{"formula": "F occupying the oxygen site in amorphous 3:1:2 In-Ga-Zn oxide", "case": "at an O site originally bonded to Zn at 1.94 Å, Ga at 1.95 Å, Zn at 2.06 Å, In at 2.24 Å, Fermi level at the conduction band minimum, against ½F2 and ½O2", "xc": "HISS", "remark": "a learned potential made the glass; not checked against measurements; one site in one model; may include the glass's own relaxation; includes a lasting rearrangement of the glass", "energy of formation for charge state -1 [eV]": 2.14}
{"formula": "gaseous Sn(OtBu)3", "case": "name: tris(tert-butoxo)tin", "xc": "ωB97M-V//ωB97X-D3(BJ)", "proportion of O 2p character in the vertically ionised molecular orbital [%]": 37, "proportion of Sn 5s character in the vertically ionised molecular orbital [%]": 26, "proportion of Sn 5p character in the vertically ionised molecular orbital [%]": 24, "proportion of C 2p character in the vertically ionised molecular orbital [%]": 7, "r_rms of the orbital vacated on vertical ionisation [Å]": 2.1}
{"formula": "dissociation of adsorbed WHCl₄ into adsorbed WCl₄ and H on W(110)", "xc": "harmonic transition-state theory on rev-vdW-DF2", "remark": "this method missed its lab check on barriers", "log10 k_f(200 °C) in s⁻¹": 9.3, "log10 k_f(300 °C) in s⁻¹": 10.0, "log10 k_f(400 °C) in s⁻¹": 10.6, "log10(k_rev/s⁻¹) at 300 °C, per site at unit coverages": 7.2}
{"formula": "the aqueous conversion of [Ge(C3H2O4)(OH)3(H2O)]⁻ (distorted octahedral, singlet, ligand bound by 2 carboxyl O) to [Ge(C3H2O4)(OH)3]⁻ (trigonal bipyramidal, singlet, ligand bound by 2 carboxyl O)", "case": "balanced by liquid water; ligand, in any protonation state: malonate", "xc": "r2SCAN-D4/SMD//B3LYP-D4 with no outer waters", "remark": "not checked against measurements", "standard Gibbs energy change at 25 °C [kJ/mol]": -13.2}
{"formula": "amorphous form of Ga₂O₃", "case": "O atom (bonded to 3 Ga; 2.70 Å from the defect) at an O vacancy (charge 0; the missing O was bonded to 3 Ga; nearest metals Ga at 1.3 Å, Ga at 1.8 Å, Ga at 1.9 Å, Ga at 3.2 Å and Ga at 3.4 Å)", "xc": "HSE06 on r2SCAN geometries", "remark": "such values missed their lab check; a learned potential made the glass; includes a lasting rearrangement of the glass", "¹⁷O quadrupole coupling constant (C_Q) [MHz]": 5.20}
{"formula": "alpha-Al2O3", "sg": "R-3c", "case": "Cr on Al's site, charge 0, spin 3/2, about C3 symmetry, nucleus: Al with 6 O at 1.85 to 1.97 Å, 3.49 Å from the atom with the most spin, mean of 3 alike", "xc": "r2SCAN on HSE06 geometries", "remark": "the isotropic part lacks core polarization", "²⁷Al isotropic hyperfine coupling constant [MHz]": 1.88, "²⁷Al dipolar hyperfine coupling b (A_∥ = a_iso + 2b) [MHz]": 0.56}
{"formula": "unpassivated silicon (100) in the p(2×2) tilted-dimer structure", "case": "C atom (bonded to O and S, and to Si of the surface) of intact adsorbed COS, coverage 0.85 per nm²", "xc": "PBEsol ΔSCF on r2SCAN+rVV10 geometries", "remark": "its lab check passed, but had no case like this; partly dissociated, with a bond stretched by over 18%; less sure, as electrons probably drifted into a level that the hole pulls down", "E_B(C 1s) (adsorbate-free surface E_vac = 0, calibrated to one experimental line) [eV]": 291.33}
{"formula": "dissociation of adsorbed CHNC into adsorbed CNC and H on Co(0001)", "xc": "RPBE//rev-vdW-DF2", "reaction barrier measured from the adsorbed reactant [eV]": 0.74}
{"formula": "CH₂C(CH₂)CH₂O adsorbed on the Ru (10-15) facet", "xc": "RPBE//rev-vdW-DF2", "remark": "the same calculation in rev-vdW-DF2 missed its lab check", "formation energy w.r.t. CH₄(g) + H₂O(g) + H₂(g) [eV]": 4.11}
{"formula": "initially bare TiN(111), ending in Ti, after replacing 6.5 N per nm² by 3 Cl each", "case": "0.93 nm² cell", "xc": "r2SCAN+rVV10", "remark": "a rebuilt layer, which a real surface needn't reach; from a provisional projection; r2SCAN+rVV10's magnetism here may be an artefact; the slab may be too thin", "mean pre-modification ICOHP of the unbroken back bonds to N for a lifted surface Ti atom that binds 4 added Cl [eV]": -3.16, "average ICOHP of the intact Ti–N back bonds after modification for a lifted surface Ti atom bonded to 4 added Cl [eV]": -3.99}
{"formula": "pristine Cu(111)", "case": "surface Cu atom (bonded to 9 Cu, and to Cl of the adsorbate; level with the adsorbate-free surface's top heavy atom; one of 6 alike) beside intact adsorbed MoOCl4, coverage 1.14 per nm²", "xc": "r2SCAN+rVV10", "remark": "at best metastable, as a reacted form is lower", "lower end of the Cu–Cu bond-length range [Å]": 2.49, "longest Cu–Cu bond length [Å]": 2.56, "Cu–Cl bond length to the adsorbate [Å]": 2.44}
{"formula": "B3 AlSb", "case": "arsenic incorporated on the aluminum sublattice (As(Al)), neutral", "xc": "HSE06 (partly with r2SCAN force constants) + T-matrix and Boltzmann transport", "remark": "the same calculation in r2SCAN missed its lab check; from a small supercell, whose images affect the defect strongly", "concentration of defects at which the phonon thermal conductivity at 300 K falls by 10% [per cm³]": 2e+18, "concentration of defects at which the phonon thermal conductivity at 300 K falls by 50% [per cm³]": 3e+19}
{"formula": "a Si dangling bond (backed by three C) near the interface of SiO2 on the polar faces of 4H-SiC", "case": "0.8 Å into the 4H-SiC from interface 1, the Si face, (0001), of 4H-SiC against SiO2, total charge 0, reaction: Si• + NH3 → Si-NH2 + H", "xc": "hybrid DFT (HSE06)", "remark": "one path at one site in one model; an end point may not be fully relaxed; the path dips below its start; not checked against measurements", "initial-state energy relative to the isolated neutral dangling bond and gas-phase NH₃ [eV]": 0.40}
{"formula": "pristine Rh(111)", "case": "ordered monolayer of the thiol C12H26S (R-SH → RS* + ½ H2, R = dodecyl), 4.02 molecules per nm², 1 per cell", "xc": "BEEF-vdW on rev-vdW-DF2 geometries", "remark": "this kind of calculation missed its lab check; such changes were mostly too negative", "work function shift ΔΦ on coating [eV]": -1.44}
{"formula": "MoO₂I₂ adsorbed on the Mo (321) facet", "xc": "detailed balance with unit sticking on RPBE//rev-vdW-DF2", "remark": "the same calculation in rev-vdW-DF2 missed its lab check on binding energies", "log10 k_des (s⁻¹) at 200 °C": -32.3, "log10 k_des (s⁻¹) at 300 °C": -23.5, "log10 k_des (s⁻¹) at 400 °C": -17.4}
{"formula": "the aqueous cleavage of the Ge-Ge bond of Ge(OGeH3)3-GeH3 (a cluster model of germanium under its native oxide) by OH⁻", "case": "3 further explicit waters, etchant at 1 mol/L, associative path", "xc": "LC-ωPBE-D3(BJ)/SMD//B3LYP-D4", "remark": "this method missed its lab check; ωB97M-V's barriers for Ge and SiGe are far above those from measured etch rates", "activation free energy at 25 °C (largest rise from the reactants or any earlier minimum) [kJ/mol]": 92.6, "log10 of the reaction rate per bond in 1/s from the Eyring equation at 25 °C with 1 M etchant": -3.4}